1. (11-24)-plane grain boundary in elemental Ru: LDA (CP2K, unrelaxed, basis: double-ζ polarised, grid ry: 600, mesh ang: 28, reach ang: 12, transmission mesh ang: 130) RA product 0.775 fΩ m²
2. a Σ11(113) grain boundary in Mo: LDA (SIESTA, on a learned potential's structure, single-ζ) RA product 0.769 fΩ m²
3. (10-13) ruthenium grain boundary containing an interstitial oxygen impurity in cavity 1: r2SCAN (CP2K, on a learned potential's structure, mesh ang: 28, transmission mesh ang: 130) RA product 0.474 fΩ m²
4. Σ13(320) grain boundary in Cu with vacancies at both the loose site and the tight site in a 2-fold supercell: r2SCAN (our DFT code, on a learned potential's structure, transmission mesh ang: 130) RA product 0.116 fΩ m²
5. Σ5(310) Mo grain boundary with S at interstitial sites 1 and 2: LDA (CP2K, on a learned potential's structure, f shell: True, grid ry: 600, mesh ang: 28, transmission mesh ang: 130) RA product 1.766 fΩ m²
6. C-doped Cu Σ27(115) grain boundary (interstitial site 2): r2SCAN (CP2K, on a learned potential's structure, transmission mesh ang: 130) RA product 0.696 fΩ m²
7. (20-21) ruthenium grain boundary containing a substitutional carbon impurity at its spacious site: r2SCAN (our DFT code, on a learned potential's structure, mesh ang: 28, transmission mesh ang: 130) RA product 0.813 fΩ m²
8. a Σ13(320) grain boundary in Mo with C for its roomy atom and S for its tight atom: LDA (SIESTA, on a learned potential's structure, basis: double-ζ polarised, mesh ang: 30, reach ang: 12, transmission mesh ang: 130) RA product 0.98 fΩ m²
9. Σ5(210) copper grain boundary with oxygen segregated to interstitial site 1 in a 2-fold supercell: LDA (CP2K, unrelaxed, basis: double-ζ polarised, mesh ang: 28, reach ang: 12, transmission mesh ang: 130) RA product 0.501 fΩ m²